First-principles data

| compound | space group | case | method | remark | formation energy E_f [eV] |
|---|---|---|---|---|---|
| In7As5Sb2 | Cm | neutral Sb vacancy (site 1 of 2), 42-atom cell, from the pure elements | rev-vdW-DF2 | doubtful: it includes the strain energy of another functional's geometry | 0.83 |
| La2Pd4InAl3 | C222 | neutral Pd-on-Al antisite (4-fold site), 30-atom cell, from the pure elements | OFR2 | doubtful: it includes the strain energy of another functional's geometry | 0.29 |
| Sc₅Te₂ | Cmcm | V_Sc× center (site 2 of 5), 28-atom cell, Sc-rich | r2SCAN+SOC | doubtful: it includes the strain energy of another functional's geometry | 0.38 |
| Ba₃Ga₄Si₂ | C2/m | V_Si× center, 27-atom cell, from the pure elements | SevenNet-0 (machine-learned potential) | - | 0.99 |
| In₂Ga₄N₅As | P3 | V_In× center (4-fold site), 36-atom cell, from the pure elements | MS0 | doubtful: it includes the strain energy of another functional's geometry | 5.18 |
| Zr6BiSb | Pm-3 | neutral Bi-on-Sb antisite, 32-atom cell, from the pure elements | r2SCAN+SOC | doubtful: it includes the strain energy of another functional's geometry | 0.92 |
| Sc₂PBi | R3̄m | Hᵢ× center, 28-atom cell, from the pure elements | DFT (PBEsol) | - | 0.39 |
| Ba2Zn2AsSbF2 | P4mm | neutral Sb vacancy, 32-atom cell, from the pure elements | r2SCAN+rVV10 | - | 2.41 |
| Ba2Au5Ge3 | P-4m2 | neutral Ba vacancy, 30-atom cell, from the pure elements | HSE06 hybrid DFT | doubtful: it includes the strain energy of another functional's geometry | 3.81 |
| Na2PbMnBr6 | R3 | neutral Pb-on-Br antisite (site 2 of 2), 30-atom cell, from the pure elements | DFT-LDA | doubtful: it includes the strain energy of another functional's geometry | 4.27 |
| ordered CdS₀.₂Se₀.₈ | I4̄ | Seᵢ× center, 30-atom cell, from the pure elements | MACE-MPA-0 (machine-learned potential) | - | 1.31 |
| Zr₄InTe₈ | R3̄m | V_Zr× center (site 1 of 2), 26-atom cell, from the pure elements | r2SCAN meta-GGA | - | 2.86 |
| CuIn₄MnSe₈ | R3m | Inᵢ× center, 28-atom cell, from the pure elements | SevenNet-0 (machine-learned potential) | - | -0.14 |
| PdIn₂ | I4/mcm | Nᵢ× center, 24-atom cell, In-rich | PET-MAD-S 1.6 (machine-learned potential) | - | 0.94 |
| Sn2GeSiO8 | P2/m | neutral Si-on-Sn antisite, 48-atom cell, from the pure elements | MACE-MPA-0 (machine-learned potential) | - | -2.41 |
| Ag₂Cu₂Al₃ | R3m | V_Al× center (next to 6 Al and 6 Cu), 28-atom cell, from the pure elements | r2SCAN meta-GGA | - | 1.57 |
| La₃Rh₂ | R3̄ | V_Rh× center, 30-atom cell, Rh-rich | HSE06 hybrid DFT | doubtful: it includes the strain energy of another functional's geometry | 1.89 |
| Sr₈PtBi₅ | I4̄ | V_Bi× center (site 2 of 2), 28-atom cell, from the pure elements | DFT (PBEsol) | - | 1.30 |
| CdZn₂S₂Te | P3m1 | V_Te× center, 24-atom cell, from the pure elements | r2SCAN meta-GGA | - | 3.26 |
| NaCaLaF6 | P3 | neutral F vacancy (next to 2 Ca, 8 F, 1 La and 1 Na), 27-atom cell, from the pure elements | SevenNet-0 (machine-learned potential) | - | 5.66 |
| SrRhAs | P63/mmc | neutral As vacancy, 24-atom cell, from the pure elements | DFT-LDA | doubtful: it includes the strain energy of another functional's geometry | 3.35 |
| ordered Mg₀.₅Zn₀.₅O | P4̄2₁m | V_Mg× center (site 2 of 2), 32-atom cell, from the pure elements | r2SCAN+D3(BJ) | - | 8.78 |
| Ga₆P₂AsSb₃ | P1 | As_Ga× center (site 5 of 6), 24-atom cell, from the pure elements | r2SCAN+SOC | doubtful: it includes the strain energy of another functional's geometry | 1.85 |
| Rh₂AgGa₂ | P4/mbm | Rh_Ag× center, 30-atom cell, from the pure elements | vdW-DF3-opt1 | doubtful: it includes the strain energy of another functional's geometry | 0.21 |
| LaZnHfAs3 | P21/m | neutral Zn-on-As antisite (next to 1 Hf, 2 La and 3 Zn), 24-atom cell, from the pure elements | optB88-vdW | doubtful: it includes the strain energy of another functional's geometry | 1.79 |
| CrCoB | Fmmm | neutral Co-on-Cr antisite, 36-atom cell, from the pure elements | DFT (PBEsol) | - | 0.11 |
| Hg2Zn2OF6 | Fd-3m | neutral Ar interstitial, 44-atom cell, from the pure elements | AM05 | doubtful: it includes the strain energy of another functional's geometry | 3.82 |
| ordered ZnS₀.₅Se₀.₅ | P1 | Zn_Se× center (site 2 of 3), 36-atom cell, from the pure elements | r2SCAN meta-GGA | - | 4.79 |
| Ca₂Pt₄ZnSn₃ | P4̄m2 | Ptᵢ× center, 30-atom cell, from the pure elements | DFT (PBEsol) | - | 0.44 |
| PtRh₂S₄ | I4₁/amd | Pt_Rh× center, 28-atom cell, from the pure elements | PET-OMAD-S (machine-learned potential) | doubtful: the cell isn't fully relaxed | 0.24 |
| NbWAl₆ | C2/m | Cᵢ× center, 24-atom cell, from the pure elements | optB88-vdW | doubtful: it includes the strain energy of another functional's geometry | 1.90 |
| Mg₆In₂N | Fm3̄m | In_N× center, 72-atom cell, from the pure elements | PET-OMAD-S (machine-learned potential) | - | 3.91 |